- diamond cubic Si (space group Fd-3m), Asᵢ defect, charge 0, spin 1/2, about Cs symmetry, nucleus: Si with 4 Si at 2.32 to 2.36 Å, 4.72 Å from the atom with the most spin, mean of 2 alike: HSE06 atomic spin population (Voronoi partitioning) 0.037 electrons, PAW-sphere s spin population of the atom 0.005 electrons, p-projected spin magnetization within the atom's PAW sphere 0.013 electrons
- fragmentation of surface-bound CH₂OH into surface-bound CH₂ and OH on the Si-terminated (021) plane of C49-type TiSi₂ (a shortest, b longest): r²SCAN+rVV10//rev-vdW-DF2 (remark: the same calculation in rev-vdW-DF2 missed its lab check; the surface itself rearranges) reaction barrier measured from the adsorbed reactant 0.94 eV
- rutile SnO₂ (space group P4₂/mnm), Ag(Sn) defect: r²SCAN with HSE06 band edges most positive thermodynamically stable charge state 1 e, minimum stable charge q_min -1 e
- Ni adatom on free-standing 1H-MoSe₂ monolayer with a MoSe_3 vacancy cut from the upper face, one Mo removed with three of its Se neighbours: r²SCAN+rVV10 (remark: this method missed its lab check) E_ads at the most favorable site, referenced to the isolated atom, positive for binding 5.09 eV, relative energy of the deepest site (zero: Ni atom in its bulk) -0.24 eV, energy change from an adatom on the pristine sheet to the most stable site -2.25 eV
- gaseous MnCl: ωB97M-V//PBE0-D3(BJ) energy of the broken-symmetry quintet relative to the septet 21.3 kJ/mol
- Ru₂Si (space group Pnma), (100) single crystal, transport along [010], fully diffuse surface scattering (p = 0): r²SCAN + a Boltzmann size-effect model (remark: not checked against measurements; its bulk resistivity comes from a calculation that missed its lab check) ρ_film (5 nm, 295 K) 31.8 μΩ·cm, ρ_film (10 nm, 295 K) 28.8 μΩ·cm, ρ_film (20 nm, 295 K) 27.3 μΩ·cm
- a-Y₂O₃, reaction Y-O + HF → Y-F + H-O of one molecule with one Y-O bond, at one 2.18 Å bond picked for a low product, with the attacked Y bonded to 6 O, and the leaving O to 3 Y at angles of 98° and 110° to the bond, in the product: r²SCAN+rVV10 (remark: a learned potential made the glass; other bonds change too; the molecule falls apart with no barrier; the attacked bond doesn't fully break) distance between the attacked Y and the leaving O 2.26 Å, Y(attacked)–F(molecule) distance 2.49 Å, distance of the transferred hydrogen atom from the molecule's fluorine atom 3.45 Å, distance between the leaving-group oxygen and the transferring hydrogen 1.01 Å
- amorphous SiO₂ surface with a coverage of 4.1 OH/nm², etch step (*O)3SiCl + HF(g) → (*O)2SiClF + *OH (HF breaking the Si-O back bond), Si site with initial Si-O bond lengths of 1.61, 1.63 and 1.64 Å and Si-Cl of 2.01 Å, cleavage of the 1.64 Å bond, 1.45 nm² surface cell: r²SCAN+rVV10 (remark: one patch of a glass that a learned potential made; one site of one small amorphous model; the surface is metastable, as it has a lower form) interatomic distance between the newly bonded Si and F atoms in the product 1.59 Å, interatomic distance between the newly bonded O and H atoms in the product 0.96 Å
- amorphous In-Ga-Zn-O (In:Ga:Zn = 1:2:1), Zn atom (neighbours O at 1.93, 1.98, 2.02 and 2.04 Å; nearest metal Ga at 2.82 Å; 3.84 Å from the defect) at an O vacancy (charge +1; the missing O was bonded to 1 In and 2 Ga; nearest metals Ga at 1.6 Å, Ga at 2.8 Å, In at 2.8 Å, In at 2.9 Å and Zn at 3.2 Å): LAK on r²SCAN geometries (remark: a learned potential made the glass; this form is never the stable one in HSE06) integrated s spin density within the atom's PAW sphere 0.003 electrons, p-projected spin density integrated over the atomic PAW sphere 0.000 electrons, l = 2 spin population in the atom's PAW augmentation sphere 0.002 electrons
- polar o-HfO₂ with 9.38% of the cations replaced by Ba and 4.69% of the O sites left vacant as compensation, zero stress, one Hf₂₉Ba₃O₆₁ SQS supercell, coherent switching, oxygen moving across the cation planes, Pbcm pathway: r²SCAN+rVV10 (remark: this method missed its lab check; a more distorted form of the stress-free polar phase is lower; includes an atom's hop to another site; real films switch at far lower fields) intrinsic coercive field from the maximum slope of the switching path, forward 18.7 MV/cm, Ec,int from the path's maximum slope, backward direction 17.9 MV/cm
- oxidation of the germanium model compound Ge(GeH₃)₂(OH)–GeH₃ at its Ge–Ge bond by the HO₂⁻ anion in water, one-step oxidation, [etchant] = 1 M, 3 extra explicit H2O: r²SCAN-D4/SMD//B3LYP-D4 (remark: this method missed its lab check; ωB97M-V's barriers for Ge and SiGe are far above those from measured etch rates) activation free energy at 25 °C (largest rise from the reactants or any earlier minimum) 39.2 kJ/mol, common logarithm of the transition-state theory (TST) rate per bond per second in 1 molar etchant at 25 °C 5.9
- gaseous Ti(C5Me5)(OMe)⁻, doublet, anion of: methoxo(pentamethylcyclopentadienyl)titanium: ωB97X-D3(BJ) (remark: a ground state's spin is unsure; more diffuse functions might bind the anion more) minimum center–ligand bond length r(Ti–C) 2.366 Å, longest Ti–C distance from the central atom to a ligand 2.432 Å, internuclear separation R(Ti–O) 1.831 Å, C5Me5-Ti-O angle 178 degrees
- oxygen interstitial defect in amorphous In-Ga-Zn oxide of metal composition In:Ga:Zn = 5:1:6, mean of the values at the individual sites: r2SCAN (remark: a learned potential made the glass; not checked against measurements, and a related check on crystals missed) (0/-2) thermodynamic transition level above the valence band edge 0.54 eV
- loss of one H atom from adsorbed CH₃OH to the surface, forming CH₃O* and H*, on Si-terminated Mo₃Si(110): optB88-vdW//rev-vdW-DF2 (remark: not checked against measurements) ΔrE for separately adsorbed species -0.30 eV
- the gas-phase dissociative ionization e⁻ + PdH2 → PdH⁺ + H + 2 e⁻: ωB97M-V//ωB97X-D3(BJ) (remark: not checked against measurements; a species has a lower, rearranged form) thermodynamic threshold (T = 0 K) 9.62 eV
- surface dissociation step NHNH(ad) → 2 NH(ad) on rhodium(211): harmonic transition-state theory on rev-vdW-DF2 (remark: this method missed its lab check on barriers) decadic logarithm of the forward rate coefficient in s⁻¹ at 200 °C 5.8, decadic logarithm of the forward rate coefficient in s⁻¹ at 300 °C 7.1, decadic logarithm of the forward rate coefficient in s⁻¹ at 400 °C 8.1, log10 of the backward rate constant in site⁻¹ s⁻¹ at 300 °C and unit coverages -3.1, log10 of the reactive sticking probability at 300 °C 0.0
- 4H-SiC (P63mc) with Te on 0.781% of the Si sites (3.8×10²⁰ cm⁻³), periodic array of neutral dopants, site beside 4 C (hexagonal), at the undoped r2SCAN lattice, site symmetry 3m, no spin-orbit coupling: LAK on r²SCAN geometries (remark: not checked against measurements; another form is close in energy, and other methods may prefer it) ΔE of the lowest split CBM level (doped minus undoped) -0.023 eV, unfolding weight of the lowest-energy CBM sublevel 66 %, energy shift on doping of the second-lowest component of the split conduction band minimum 0.037 eV, spectral weight of the first excited sublevel of the split conduction band minimum (CBM) 25 %
- GaP (space group F-43m), Sn solute atom at an P lattice site, coherent TB on (111),, polar rotation twin boundary, defect charge -1, with respect to the same defect in the bulk on the lower-energy side: PBEsol on rescaled r²SCAN geometries (VASP) (remark: not checked against measurements; uncertain by about 0.005 eV from the potential step across the fault) relative energy of the site with local hexagonal stacking 1.2 Å from the fault midplane on the cation-face side -0.025 eV, E_site (cubic stacking, 2.0 Å from the fault midplane toward the anion face) -0.004 eV
- all-amorphous SiO₂-on-InGaZnO₄ stack, O atom (bonded to 2 In at 1.97 to 2.01 Å and 1 Zn at 1.98 Å; 3.7 Å from the defect's centre; 1.0 Å into the amorphous InGaZnO4 from the interface) at an O vacancy with added H (charge +2; spin moment 1 μB; 1.4 Å into the amorphous InGaZnO4 from the interface) in a stack: HSE06 ΔSCF (remark: atoms' shifts narrowly missed their lab check; one small model of the interface; the mean of any spin-split line; includes a wider rearrangement of the stack; atoms move off their sites; the passivant doesn't stay bonded at the defect) O 1s core-level shift relative to the same atom in the defect-free structure 0.35 eV
- gaseous MoCpMe(CO), name: carbonyl(cyclopentadienyl)(methyl)molybdenum: ωB97M-V//ωB97X-D3(BJ) Mo 4d contribution to the orbital occupied by the extra electron at the optimized anion geometry 65 %, C 2p contribution to the orbital occupied by the extra electron at the optimized anion geometry 16 %, O 2p contribution to the orbital occupied by the extra electron at the optimized anion geometry 13 %, root-mean-square orbital radius r_rms of the excess electron (relaxed anion) 1.8 Å
- polar o-phase (Pca21) HfO₂ (101) film with 8 layers of metal ions and vacuum on both sides, bulk P along [001], 1 surface oxygen per face per 36 Å² cell replaced, each by 2 fluorine atoms: r²SCAN+rVV10 (remark: not checked against measurements; it may have no barrier to the lower form; only metastable) mean bond length of F bound to 1 cation (at the polarization's negative face) 1.90 Å, mean Bader charge of F bound to 1 cation (at the polarization's negative face) -0.69 e, average M–O_3c bond length on the negative polar face 2.09 Å, mean Bader charge on O atoms coordinated to 3 cations on the negatively poled surface -1.30 e
- dissociation of adsorbed CpH into adsorbed Cp and H on N/Ti-terminated TiN(100): harmonic transition-state theory on optB88-vdW//rev-vdW-DF2 (remark: the same calculation in rev-vdW-DF2 missed its lab check on barriers) decadic logarithm of the forward rate coefficient in s⁻¹ at 200 °C 6.8, decadic logarithm of the forward rate coefficient in s⁻¹ at 300 °C 7.8, decadic logarithm of the forward rate coefficient in s⁻¹ at 400 °C 8.6, log10 of the backward rate constant in site⁻¹ s⁻¹ at 300 °C and unit coverages 3.8, log10 of the reactive sticking probability at 300 °C -1.9
- hydroxylated ZrO₂(-111) in the monoclinic phase, with 4.5 bridging OH/nm², MoCl5 adsorbed on a full inhibitor layer of (dimethylamino)trimethylsilane (bound by SiMe3(NMe2) + H* → SiC3H9* + C2H7N; 3.0 per nm²), A = 1.33 nm², P = 10 Pa: transition-state theory on r²SCAN+rVV10 (remark: not checked against measurements; with estimated vibrations) log10 of the equilibrium fractional coverage by the intact molecule at 400 °C, ignoring reactions -10.4
- gas-phase electron-impact dissociative ionization e + C₂Cl₄ → CCl₂⁺ + CCl₂ + 2e, parent molecule: tetrachloroethylene: r²SCAN-D4//ωB97X-D3(BJ) thermodynamic threshold (T = 0 K) 13.79 eV
- the reaction SiH2N(C(CH3)(NCH3))(CH3)* → SiHN(C(CH3)(NCH3))(CH3)* + H* on Si-terminated NiSi2(111): r²SCAN+rVV10//rev-vdW-DF2 (remark: not checked against measurements) ΔrE for separately adsorbed species -0.15 eV
- β-Ga₂O₃ (space group C2/m), P(O) defect, charge -1, on the O site with 3 Ga at 1.84 to 1.94 Å, atom: Ga with 3 O at 1.85 to 1.88 Å and 1 P at 2.19 Å, 2.2 Å from the defect: PBEsol ΔSCF on r²SCAN geometries (remark: such values missed their lab check, which had only other elements) Ga 2p core-level shift relative to the same site in the perfect crystal -0.70 eV, Ga 2p core-level binding energy shift relative to the average over Ga sites in the perfect crystal -0.63 eV
- gas-phase dissociative ionization e⁻ + BH2(NMe2) → BH2⁺ + NMe2 + 2 e⁻: CCSD(T)//ωB97X-D3(BJ) (remark: not checked against measurements) thermodynamic threshold (T = 0 K) 13.89 eV
- aqueous hydrolysis of the germanium model compound GeH₂(GeH₃)-GeH₃ at the Ge-Ge bond, direct pathway with no adduct intermediate, in pure water, 3 extra water molecules treated explicitly: LC-ωPBE-D3(BJ)/SMD//B3LYP-D4 (remark: this method missed its lab check) ΔG(separated reactants → reactant complex) at 25 °C 18.5 kJ/mol, Gibbs free energy of the intermediate (bond cleaved, new group on the central atom) relative to the separated reactants at 25 °C 164.8 kJ/mol, relative free energy of the product complex (PC) at 25 °C, with the sum of the isolated reactants set to zero 36.9 kJ/mol
- single Pt adatom at an A-type step on Pt(111): transition-state theory on r²SCAN+rVV10 with PBEsol's prefactor (remark: this method missed its lab check on barriers; the slab's magnetism may be an artefact) rate constant k(25 °C) per path for terrace hops 7.7e+06 s⁻¹, rate constant k(100 °C) per path for terrace hops 9.3e+07 s⁻¹, rate constant k(250 °C) per path for terrace hops 1.6e+09 s⁻¹, rate constant k(400 °C) per path for terrace hops 7.7e+09 s⁻¹
- NiSi(010) surface step C₂H₅(ad) → CH₃CH(ad) + H(ad) (Ni/Si-terminated, cell edges b < a < c): rev-vdW-DF2 (remark: this method missed its lab check) reaction barrier measured from the adsorbed reactant 1.30 eV
- unsupported 5-cation-layer slab model of the (111) surface of cubic fluorite CeO₂ (Fm-3m), after adsorption of 7 H₂O per 51 Å² on each of the two surfaces: r²SCAN+rVV10 (remark: not checked against measurements) mean surface M–(μ_3-O) bond distance 2.22 Å, average Bader charge of surface O_3c -1.11 e, mean surface M–(μ_4-O) bond distance 2.36 Å, average Bader charge of surface O_4c -1.18 e, mean cation–OH bond distance for 1-fold coordinated OH at the surface 2.37 Å, net Bader charge averaged over surface OH units each bonded to 1 metal ion -0.67 e
- gaseous Zr(OMe)3(SMe), name: (methanethiolato)trimethoxozirconium: PBE0-D3(BJ)//ωB97X-D3(BJ) (remark: not checked against measurements; the ion is at best metastable; a dipole-bound anion wouldn't show in this basis) adiabatic electron affinity EA_ad -0.09 eV